TiSnPb₂O₆ [Fm-3m, cubic], +0.75% (001) biaxial strain
functional: HSE06 hybrid DFT
calculated smallest direct gap: 3.623 eV

α-NbO₂
functional: DFT (PBEsol)
remark: without LO-TO splitting
top optical phonon: 747 cm-1

UBC [Cmcm, orthorhombic]
functional: r2SCAN meta-GGA
remark: without LO-TO splitting
top optical phonon: 952 cm-1

Hg₃Cd₃Zn₂Se₂Te₆ [P1, triclinic]
functional: HSE06 hybrid DFT
energy of formation: -0.49 eV/atom